Calculated properties

r²SCAN gives La2GeH2 (space group No. 139) a cutoff MFP giving half of the total lattice thermal conductivity at 300 K by the BTE with the r2SCAN meta-GGA of 9.3 nm and a fractional four-phonon contribution to the inverse lifetime of heat-carrying phonons at 300 K from Boltzmann transport theory at the r2SCAN level of 9.3 %.